Calculated properties

[LAK on r²SCAN geometries] non-crystalline In-Zn oxide of metal composition In:Zn = 2:1, O atom (bonded to 2 In and 1 Zn; 2.69 Å from the defect) at an O vacancy with one H 2.5 Å away (charge -1; as H on metal; the missing O was bonded to 4 In; the metals nearest to the vacant site are In at 1.6 Å, In at 1.9 Å, In at 2.4 Å, In at 2.6 Å and Zn at 3.6 Å) (remark: such values missed their lab check; a learned potential made the glass; it may ionize in a larger cell; metals trap two of the electrons, and in HSE06 such forms are almost never as stable as charge +1): quadrupole coupling C_Q of ¹⁷O = 4.37 MHz
[rev-vdW-DF2 on r²SCAN+rVV10 geometries] Al3O3N glass, reaction Al-N + NH3 → Al-NH2 + H-N of one molecule with one Al-N bond, at one 1.88 Å bond picked for a low transition state and for a low product, with the attacked Al bonded to 4 O and 1 N, and the leaving N to 4 Al at angles of 89°, 109° and 110° to the bond (remark: barely checked against measurements; a learned potential made the glass; other bonds change too; probably about 0.2 eV too low, to judge by coupled cluster on molecules; the search is unsure in glasses with a metal; includes the molecule's move from another atom, where it may react more easily; the attacked bond doesn't fully break): activation barrier (from the molecule's lowest state beside the bond) = 0.82 eV
[rev-vdW-DF2] the reaction CoH(PF3)4(g) + 2 SiHCl3(g) + 3/2 H2(g) → CoSi2(s) + 4 PF3(g) + 6 HCl(g) (remark: this method missed its lab check, putting depositions too far uphill): electronic reaction energy = 5.13 eV, reaction free energy with each gas at 1 bar (200 °C) = 0.90 eV, reaction free energy with each gas at 1 bar (300 °C) = 0.09 eV, reaction free energy with each gas at 1 bar (400 °C) = -0.72 eV
[PBEsol ΔSCF on r²SCAN+rVV10 geometries] clean Cu(100), N atom (in C6H16NSi; bonded to 2 C and Si) of reacted SiH3(NiPr2) (split into C6H16NSi (on Cu) and H (on Cu)), surface coverage 0.99 nm⁻² (remark: not checked against measurements; other products may be lower): core-level N 1s binding-energy shift (relative to N bonded to 2 C and Si in gaseous SiH3(NiPr2), after adding the adsorbate-free surface's work function) = -1.07 eV
[PBE0-D3(BJ) on r²SCAN+rVV10 geometries] SnO2 glass, reaction Sn-O + HCl → Sn-Cl + H-O of one molecule with one Sn-O bond, scission of one 1.97 Å bond chosen for its low-energy product, with 5 O around the attacked tin and 2 Sn subtending 142° at the leaving oxygen (remark: a learned potential made the glass): theoretical gap of the cell at Γ (before the molecule comes) = 3.08 eV
[HSE06] cubic carbon (Fd-3m), tin–vacancy pair, net magnetization 1 μB (q = -1), 0 μB (q = -2) (remark: such values missed their lab check): emission width at 0 K (electron capture at charge -1) = 0.15 eV, emission width at 0 K (hole capture at charge -2) = 0.15 eV
[r2SCAN] cubic Y2O3 (Ia-3), interstitial H next to interstitial H, charge 0, C1 symmetry, atom: the defect's H nearest to O, with 1 O and 3 Y as neighbours (remark: the structure may be metastable in r2SCAN): on-site force constant (stiffest axis, with all other atoms held) = 40.7 eV/Å², on-site force constant (middle axis, with all other atoms held) = 3.06 eV/Å², on-site force constant (softest axis, with all other atoms held) = 2.08 eV/Å², harmonic zero-point energy with H less that with D = 88 meV
[ωB97X-D3(BJ)] O-atom transfer Co(CH2CHCH2)(CO)2(g) + N2O(g) → CoO(CH2CHCH2)(CO)2(g) + N2(g) (remark: a species has a lower, rearranged form): Co-O distance (new bond in the first product) = 1.69 Å, Co-O Mayer bond order (new bond in the first product) = 1.39, Hirshfeld charge on the Co in the first product = 0.09 e
[HSE06-D3(BJ)//r²SCAN+rVV10] Si(111):H with one H per top Si, etch step Cl2(g) → Cl (on a further Si) + Cl (on a further Si), with the surface's Si-Si and Si-Si parted, and Si-H formed (the first reaction of Cl2 near the Si-Si back bond of (*Si)SiCl3; once the site has reacted with 2 HCl), A = 1.15 nm² per surface cell (remark: not checked against measurements): adsorption energy before reaction (negative if bound) = -0.29 eV, reaction energy (from the separated reactants to the product) = -0.81 eV
[PBE0-D3(BJ)//ωB97X-D3(BJ)] gas-phase dissociative ionization e⁻ + Hf(SMe)4 → Hf(SMe)3 + SMe⁺ (rearranged) + 2 e⁻ (remark: not checked against measurements): thermochemical threshold energy at 0 K = 11.95 eV
[HSE06] ferroelectric orthorhombic hafnium oxide, complex formed by yttrium replacing hafnium and yttrium replacing hafnium, charge -1, spin 1/2, about C1 symmetry, nucleus: O with 2 Hf at 2.12 to 2.15 Å, 1 O at 2.37 Å and 1 Y at 2.38 Å, with the most spin (remark: this charge is never the stable one; the electron may be partly the host's own): net p spin on the atom (in its PAW sphere) = 0.558 electrons
[LAK on r²SCAN geometries] Ga2O3 in the amorphous phase, O atom (bonded to 3 Ga; 3.53 Å from the defect) (the lower in coupling of 2 such) at interstitial H (charge -1; as a hydroxyl; nearest metals Ga at 2.4 Å, Ga at 2.4 Å, Ga at 2.5 Å, Ga at 3.0 Å and Ga at 3.2 Å) (remark: such values missed their lab check; a learned potential made the glass; metals trap two of the electrons): quadrupole coupling C_Q of ¹⁷O = 5.07 MHz
[r2SCAN] amorphous phase of In-Ga-Zn-O with 3:2:1 cation stoichiometry, O atom (bonded to 1 In and 2 Ga; 3.37 Å from the defect) at interstitial H (charge +1; as a hydroxyl; nearest metals Ga at 2.4 Å, In at 2.6 Å, Ga at 2.7 Å, Ga at 2.7 Å and In at 3.2 Å) (remark: not checked against measurements; a learned potential made the glass; without the cell's charged background, about 0.2 eV higher per unit of positive charge; with the core hole its sign may differ): initial-state O 1s binding-energy shift (relative to its element's mean in the defect-free film) = 0.12 eV, initial-state O 1s binding-energy shift (relative to the same atom without the defect) = 0.05 eV
[HSE06 on r²SCAN geometries] InGaZnO4 in the amorphous phase, O atom (bonded to 1 In, 1 Ga and 2 Zn; to 1 In, 1 Ga and 1 Zn without the defect; 2.89 Å from the defect) at an O vacancy with one H 2.1 Å away (charge -1; as H on metal; the missing O was bonded to 1 Ga and 2 Zn; the metals nearest to the vacant site are Zn at 1.4 Å, Ga at 1.6 Å, Zn at 2.8 Å, Zn at 3.4 Å and Zn at 3.6 Å) (remark: such values missed their lab check; a learned potential made the glass; metals trap two of the electrons, and in HSE06 such forms are almost never as stable as charge +1): quadrupole coupling C_Q of ¹⁷O = 4.20 MHz
[r2SCAN] indium phosphide, complex formed by silicon replacing indium and a hydrogen interstitial defect, charge 0, C3v symmetry, local vibrational mode: the 4th highest of 7, mostly of atoms other than the defect's H and Si (remark: may lie within the host's longitudinal optical band): share of the mode's kinetic energy (on a P 2.31 Å from the defect's Si, the highest in share of 3 such) = 0.25, share of the mode's kinetic energy (on a P 2.31 Å from the defect's Si, the 2nd highest in share of 3 such) = 0.24, share of the mode's kinetic energy (on a P 2.31 Å from the defect's Si, the 3rd highest in share of 3 such) = 0.23, share of the mode's kinetic energy (on the defect's Si) = 0.03
[PBE0-D3(BJ)/SMD//B3LYP-D4] aqueous conversion of H3PO4 and AlCl2(NH2)(H2O) into NH3 and P(O)(OH)2(OAlCl2(H2O)), solutes in molecular (undissociated) form, 1 M in pure water, implicit solvation only (remark: checked against only a few measurements): Gibbs energy of reaction at 25 °C = 3.8 kJ/mol
[r²SCAN+rVV10] clean TiN(100), surface Ti atom (bonded to 5 N, and to Cl of the adsorbate; 0.1 Å below the adsorbate-free surface's top heavy atom; one of 2 alike) beside intact adsorbed SiCl2, surface coverage 0.86 nm⁻²: shortest bond length Ti-N = 2.03 Å, longest bond length Ti-N = 2.23 Å, bond length Ti-Cl (to the adsorbate) = 2.78 Å
[r2SCAN] CuAu-I ordered GaInAs2 (P-4m2), palladium replacing gallium, net magnetization 0 μB (q = +1), 1 μB (q = 0) (remark: such values missed their lab check): relaxation energy (charge +1, from the geometry of charge 0) = 0.04 eV, Huang Rhys factor (charge +1, from the geometry of charge 0) = 2.3, effective phonon energy (charge +1, along the +1/0 configuration coordinate) = 12 meV, relaxation energy (charge 0, from the geometry of charge +1) = 0.04 eV, Huang Rhys factor (charge 0, from the geometry of charge +1) = 2.4, effective phonon energy (charge 0, along the +1/0 configuration coordinate) = 13 meV
[r2SCAN] polar orthorhombic (Pca21) Hf0.5Zr0.5O2 with Ga on 12.5% of the cation sites and compensating vacancies on 3.12% of the O sites, epitaxially strained to the (111) plane of the polar phase at +2% biaxial strain, in its own lowest-energy orientation, single Hf14Zr14Ga4O62 SQS (remark: not checked against measurements; the polar phase is strongly distorted; the best-oriented polar phase is strongly distorted): energy relative to the polar Pca21 film = -1.6 meV per formula unit
[HSE06] vacant oxygen site near the boundary between amorphous Al2O3 and the (-201) face of β-phase Ga2O3, 6.0 Å into β-Ga2O3 from interface 1, site bonded to 4 Ga (remark: one site in one model; this method missed its lab check; includes rebonding): mass-weighted displacement ΔQ between the charge states (+2/0) = 12.2 amu^½ Å
[transition-state theory on r²SCAN+rVV10] otherwise H-covered cubic SiC(001)-2×1 (3C polytype), reaction H(g) + CH3* → CH2* + H2(g) (abstraction by a radical) at a surface Si atom, H bonded to a neighbouring Si, A = 1.52 nm² per cell (remark: this method missed its lab check on barriers; a lower path may exist): log10 of the rate of crossing the barrier in s⁻¹ (from the gas at 1 Torr, per free site, 1100 °C) = 5.2, log10 of the rate of crossing the barrier in s⁻¹ (from the gas at 1 Torr, per free site, 1350 °C) = 5.3, log10 of the rate of crossing the barrier in s⁻¹ (from the gas at 1 Torr, per free site, 1600 °C) = 5.4
[HISS] HZO (Pc), titanium replacing hafnium, net magnetization 1 μB (q = -1), 2 μB (q = -2) (remark: this method missed its lab check): transition level above valence band (-1/-2) = 5.65 eV, transition level below conduction band (-1/-2) = 0.84 eV
[r2SCAN] Ge-doped BAs (F-43m, 6.25% of B sites substituted, 2.3×10²¹ cm⁻³), ordered array of charge-neutral dopants, undoped r2SCAN cell parameters, dopant point group -43m (remark: not checked against measurements): mean nearest-neighbor distance of Ge = 2.321 Å, displacement of Ge from the lattice site = 0.00 Å, mean nearest-neighbor distance of the replaced atom in the undoped host = 2.072 Å
[HSE06 on r²SCAN geometries] heavily Zn-doped 4H-SiC (P6_3mc) with 6.25% substitution on the Si sublattice (3.0×10²¹ cm⁻³), neutral dopants periodically arranged on hexagonal sites (4 C neighbors, symmetry 3m), undoped lattice constants from r2SCAN, SOC omitted (remark: not checked against measurements; another form is close in energy, and other methods may prefer it; unreliable, as the coarse k-mesh may polarize the carriers falsely; its carriers are neither clearly free nor bound): magnetic moment per dopant = 0.15 μB, magnetic moment on Zn = 0.02 μB, magnetic moment on Zn's neighbors = 0.06 μB
[PBEsol on HSE06 geometries] Al2O3 on GaN(0001), N vacancy with added F (charge 0; 0.4 Å into the GaN from the interface at the Ga face (0001) of GaN; nearest its centre are F at 0.0 Å, Ga at 1.9 Å and Ga at 2.0 Å) in a stack (remark: atoms' shifts narrowly missed their lab check; one small model of the interface; the glass has partly ordered): initial-state N 1s binding-energy shift caused by the defect (one atom 3.4 Å from the defect's centre) = 0.32 eV, initial-state Al 2p binding-energy shift caused by the defect (one atom 3.5 Å from the defect's centre) = 0.00 eV, initial-state N 1s binding-energy shift caused by the defect (one atom 3.5 Å from the defect's centre) = 0.26 eV, initial-state O 1s binding-energy shift caused by the defect (one atom 3.6 Å from the defect's centre) = 0.10 eV
[LAK on r²SCAN geometries] non-crystalline In-Zn oxide of metal composition In:Zn = 1:5, Zn atom (bonded to 4 O at 1.97 to 2.06 Å), defect-free, melt-quenched sample 6 (remark: such values missed their lab check; a learned potential made the glass): quadrupole coupling C_Q of ⁶⁷Zn = 21.2 MHz
[r²SCAN ΔSCF] amorphous phase of In-Ga-Zn-O with 1:3:6 cation stoichiometry, O atom (neighbours Zn at 1.87 Å (which has 4 O), Zn at 1.90 Å (4 O), Zn at 1.93 Å (4 O); 2.41 Å from the defect) at an O vacancy holding one H (charge +1; as H on metal; the missing O was bonded to 1 Ga and 3 Zn; nearest metals Zn at 1.7 Å, Zn at 2.1 Å, Ga at 2.7 Å, Zn at 2.7 Å and Ga at 3.5 Å) (remark: not checked against measurements; a learned potential made the glass; without the cell's charged background, about 0.2 eV higher per unit of positive charge): core-level O 1s binding-energy shift (relative to its element's mean in the defect-free film) = -0.23 eV
[rev-vdW-DF2] Ni(EtCp)2 adsorbed on Al/Ni-terminated NiAl(110) precovered with 2.4 (EtCp) per nm², 1.64 nm² cell (remark: this method missed its lab check on clean surfaces; the search may have missed a lower arrangement of the layer): adsorption energy (negative if bound) = -0.89 eV, change in adsorption energy from the clean surface (positive if weaker) = 0.14 eV
[r²SCAN on HSE06 geometries] monoclinic zirconia, complex formed by niobium replacing zirconium and silicon replacing zirconium, charge 0, spin 1/2, about C1 symmetry, nucleus: Zr with 7 O at 2.03 to 2.36 Å, 3.5 Å from the atom with the most spin (remark: hardly checked against measurements for such a metal; the isotropic part is numerically unsure by about 3 MHz; the isotropic part lacks core polarization; in a test radical the isotropic part was over 25% off the all-electron value): isotropic ⁹¹Zr hyperfine coupling a = -5.30 MHz
[r²SCAN+rVV10] Ca-doped rock-salt BaO (1 Ca replacing Ba in 16 formula units), fully relaxed, space group R3m (remark: not checked against measurements): effective coordination number of Ca = 5.4, largest displacement of Ca from its ideal site = 0.11 Å, largest displacement of O from its ideal site = 0.24 Å
[PBEsol on HSE06 geometries] a-HfO2 on a-SiO2, interstitial H (charge +1; 1.3 Å into the amorphous HfO2 from the interface; nearest its centre are H at 0.0 Å, O at 1.0 Å and O at 2.4 Å) in a stack (remark: atoms' shifts narrowly missed their lab check; one small model of the interface; includes a wider rearrangement of the stack): initial-state O 1s binding-energy shift caused by the defect (one atom 3.6 Å from the defect's centre) = 0.27 eV
[r2SCAN] an extra Rh atom in amorphous Zr2Al2O7, charge 0, mean over cells (remark: a learned potential made the glass): Bader charge of Rh (at the transition state of migration) = 0.14 e, net spin moment (at the transition state of migration) = 1 μB, distance from Rh to its nearest atom (at the transition state of migration) = 2.05 Å, strain energy of the glass (at the transition state of migration) = 1.08 eV